Simulation summary

Al₃Y in P6₃/mmc, #194, Al on Y's site paired with one Y vacancy | PBEsol (remark: the same calculation in r2SCAN missed its lab check on diffusion in compounds) | effective energy of formation of the defect at 300 °C, stoichiometric crystal: 3.37 eV